{"compound": "ordered Si₀.₅Ge₀.₅", "space_group": "P6₃/mmc", "system": "4 GPa", "method": "PET-OMat-S (machine-learned potential)", "enthalpy relative to the zinc blende structure [meV/atom]": 276.8}
{"compound": "SiC", "space_group": "P6₃/mmc", "system": "10 GPa", "method": "non-SCC DFTB (tight binding)", "enthalpy relative to the zinc blende structure [meV/atom]": 1191}